Task: estimate the r²SCAN+D4 result for HfAsTe (space group Immm).
Answer: shear modulus μ 67 GPa and Young's modulus E 162 GPa